Calculated properties

formula & symmetry & system & functional & remark & result \\
\hline
orthorhombic Al$_6$Re & Cmcm & - & DFT (PBEsol) & not checked against measurements & resistivity–mean free path product for transport along a, constant-λ approximation 52.5 ×10⁻¹⁶ Ω m²; ρλ along the b axis at constant λ 25.8 ×10⁻¹⁶ Ω m²; ρλ along the c axis at constant λ 21.8 ×10⁻¹⁶ Ω m²; product of bulk resistivity and electron mean free path, averaged over current directions, with constant mean free path 28.9 ×10⁻¹⁶ Ω m² \\
hexagonal Sc$_5$Pt$_9$Si$_7$ & P$\bar{6}$ & r2SCAN structure & hybrid DFT (HSE06) & - & resistivity–mean free path product for transport along a, constant-λ approximation 106 ×10⁻¹⁶ Ω m²; ρλ along the c axis at constant λ 42.6 ×10⁻¹⁶ Ω m²; resistivity-mean free path product ρλ in the constant-λ approximation (from the orientationally averaged conductivity) 71.0 ×10⁻¹⁶ Ω m² \\